amorphous InGaZnO4 of low density (5.53 g/cm³), In atom (bonded to 6 O; 2.84 Å from the defect) at interstitial H (charge -1; as a hydroxyl; nearest metals Zn at 2.4 Å, Zn at 2.6 Å, In at 2.8 Å, Zn at 3.2 Å and In at 3.3 Å) | HSE06 on r2SCAN geometries (remark: such values missed their lab check, which had only other elements; a learned potential made the glass; metals trap two of the electrons, and in HSE06 such forms are almost never as stable as charge +1; the sign means little, as η is near 1) | C_Q(¹¹⁵In) 170 MHz